{"compound": "clean anatase TiO2(101)", "system": "reaction Ti(CH3COO)* + CH3COOH(g) → Ti(CH3COO)2* + H* (on O) at a top Ti atom (originally bonded to 5 O), 1.55 nm² cell", "method": "r2SCAN+rVV10", "remark": "not checked against measurements; a state may be metastable", "reaction energy of the ligand uptake step [eV]": -1.15}
{"compound": "Cu2O(111) at zero adsorbate coverage", "system": "reaction CuCl(NH3)* + NH3(g) → CuCl(NH3)2* at a top Cu atom (originally bonded to 1 O), 1.24 nm² cell", "method": "HSE06-D3(BJ)//r2SCAN+rVV10", "remark": "not checked against measurements; a state may be metastable; another spin state is close in energy; its electronic state is in doubt", "reaction energy of the ligand uptake step [eV]": -1.03}
{"compound": "α-AlF3(01-12) at its fivefold site", "system": "reaction Al* + F* + CF3COOH(g) → Al(CF3COO)* + HF(g) at a top Al atom (originally bonded to 5 F), 1.92 nm² cell", "method": "r2SCAN+rVV10", "remark": "not checked against measurements", "reaction energy of the ligand uptake step [eV]": -1.06}
{"compound": "bare bixbyite Y2O3(111)", "system": "reaction YCl3(CH3CN)* + CH3CN(g) → YCl3(CH3CN)2* at a top Y atom (originally bonded to 5 O), 1.94 nm² cell", "method": "r2SCAN+rVV10", "remark": "not checked against measurements; a state may be metastable", "reaction energy of the ligand uptake step [eV]": -0.41}
{"compound": "YF3(010) carrying one additional YF3 formula unit", "system": "reaction Y* + F* + Al(CH3)3(g) → Y(CH3)* + AlF(CH3)2(g) at the added Y atom (originally bonded to 6 F), 1.66 nm² cell", "method": "HSE06-D3(BJ)//r2SCAN+rVV10", "remark": "not checked against measurements", "reaction energy of the ligand uptake step [eV]": 0.62}
{"compound": "fluorinated m-ZrO2(-111) with 18.0 F/nm²", "system": "reaction Zr(py)* + pyridine(g) → Zr(py)2* (py = pyridine) at a top Zr atom (originally bonded to 6 F; already out on the surface, 6.4 Å from its lattice site), in a rebuilt form of the surface, 1.33 nm² cell", "method": "RPBE//r2SCAN+rVV10", "remark": "not checked against measurements; crowded by its periodic images; includes a rearrangement of the surface; the surface has many rebuilt forms, and lower ones may exist; the surface is metastable, as it has a lower form", "reaction energy of the ligand uptake step [eV]": -0.45}
{"compound": "ZnF2(110)", "system": "reaction Zn* + NMe3(g) → Zn(NMe3)* at a top Zn atom (originally bonded to 5 F), 1.65 nm² cell", "method": "rev-vdW-DF2//r2SCAN+rVV10", "remark": "not checked against measurements", "reaction energy of the ligand uptake step [eV]": -1.51}
{"compound": "fluorinated rutile SnO2(110) surface with F coverage of 9.3 nm⁻²", "system": "reaction Sn* + F* + Hacnac(g) → Sn(acnac)* + HF(g) (acnac = 4-iminopent-2-en-2-olate) at a top Sn atom (originally bonded to 5 O and 1 F), 1.29 nm² cell", "method": "RPBE//r2SCAN+rVV10", "remark": "not checked against measurements; a state may be metastable; sensitive to the slab's thickness", "reaction energy of the ligand uptake step [eV]": 1.19}
{"compound": "(100) crystal face of the δ form of ZnCl2", "system": "reaction Zn(PEt3)* + PEt3(g) → Zn(PEt3)2* at a top Zn atom (originally bonded to 4 Cl), 1.82 nm² cell", "method": "rev-vdW-DF2//r2SCAN+rVV10", "remark": "not checked against measurements", "reaction energy of the ligand uptake step [eV]": -0.75}